Calculated properties

rhombohedral LAO in R-3c, Br hopping between interstitial positions, path: the lowest for long-range travel, charge -1 by r²SCAN (remark: rough, as the host's stress is far from linear; a rival form or path lies close; an unconfirmed saddle; not checked against measurements) -> migration barrier at a hydrostatic volume change of -1.5% 1.504 eV, migration barrier at a hydrostatic volume change of +1.5% 1.472 eV, migration barrier at +2% biaxial strain in the (001) plane 1.583 eV
bixbyite yttria, He hopping between interstitial positions, path: the lowest for long-range travel, charge 0 by r²SCAN (remark: not checked against measurements) -> migration barrier at a hydrostatic volume change of -1.5% 0.880 eV, migration barrier at a hydrostatic volume change of +1.5% 0.821 eV, migration barrier at -2% biaxial strain in the (001) plane in the most favourable orientation 0.843 eV, migration barrier at +2% biaxial strain in the (001) plane in the most favourable orientation 0.776 eV, migration barrier at -1% strain under uniaxial stress along [110] in the most favourable orientation 0.842 eV, migration barrier at +1% strain under uniaxial stress along [110] in the most favourable orientation 0.819 eV
CaF2 in Fm-3m, Sn migration by the interstitial mechanism, path: the lowest for long-range travel, charge +2 by r²SCAN (remark: depends on the cell's size; a rival form or path lies close; not checked against measurements) -> migration barrier at a hydrostatic volume change of -1.5% 2.691 eV, migration barrier at a hydrostatic volume change of +1.5% 2.600 eV, migration barrier at -2% biaxial strain in the (001) plane in the most favourable orientation 2.686 eV, migration barrier at -1% strain under uniaxial stress along [110] in the most favourable orientation 2.610 eV, migration barrier at +1% strain under uniaxial stress along [110] in the most favourable orientation 2.585 eV
theta-Al2O3 in C2/m, Zn migration by the interstitial mechanism, path: the lowest for long-range travel along one line, charge +2 by r²SCAN (remark: a rival form or path lies close; not checked against measurements) -> migration barrier at a hydrostatic volume change of -1.5% 0.881 eV, migration barrier at a hydrostatic volume change of +1.5% 0.920 eV, migration barrier at +2% biaxial strain in the (001) plane 0.678 eV, migration barrier at -1% strain under uniaxial stress along [100] 0.930 eV, migration barrier at +1% strain under uniaxial stress along [100] 0.871 eV
boron nitride (BN) in F-43m, Si hopping between interstitial positions, path: the lowest for long-range travel, charge +2 by r²SCAN (remark: a rival form or path lies close; not checked against measurements) -> migration barrier at a hydrostatic volume change of -1.5% 4.486 eV, migration barrier at a hydrostatic volume change of +1.5% 4.602 eV, migration barrier at -2% biaxial strain in the (001) plane in the most favourable orientation 4.660 eV, migration barrier at +2% biaxial strain in the (001) plane in the most favourable orientation 4.732 eV, migration barrier at -1% strain under uniaxial stress along [110] in the most favourable orientation 4.499 eV, migration barrier at +1% strain under uniaxial stress along [110] in the most favourable orientation 4.528 eV
zinc-blende ZnS in F-43m, B migration by the interstitial mechanism, path: the lowest for long-range travel, charge -1 by r²SCAN (remark: a rival form or path lies close; not checked against measurements) -> migration barrier at a hydrostatic volume change of -1.5% 0.678 eV, migration barrier at a hydrostatic volume change of +1.5% 0.697 eV, migration barrier at -2% biaxial strain in the (001) plane in the most favourable orientation 0.577 eV, migration barrier at +2% biaxial strain in the (001) plane in the most favourable orientation 0.597 eV, migration barrier at -1% strain under uniaxial stress along [110] in the most favourable orientation 0.643 eV, migration barrier at +1% strain under uniaxial stress along [110] in the most favourable orientation 0.632 eV